tungsten disulfide (#194), 2H polytype, in shear on (10-10) along [-12-10], other stresses relaxed by rev-vdW-DF2 → shear force per unit deformed area at 1.4% shear strain 1.32 GPa, shear force per unit deformed area at 3.5% shear strain 3.26 GPa, shear force per unit deformed area at 7% shear strain 6.28 GPa, shear force per unit deformed area at 10.5% shear strain 8.85 GPa